{"formula": "hexagonal YTeH", "sg": "#194", "xc": "optPBE-vdW", "θD from elastic constants [K]": 357.9}
{"formula": "monoclinic Cd2BN2Cl", "sg": "#15", "xc": "PBEsol0", "θD from elastic constants [K]": 252.5}